First-principles data

We ran DFT (LDA) on LaMnCoGe2 (space group I-4m2) and found that its electronic density of states near the Fermi level (within about 0.4 eV) is 1.000 states/eV per atom, its spin polarization P close to the Fermi level is -7.21 % and its largest on-site spin moment is 2.534 μ_B.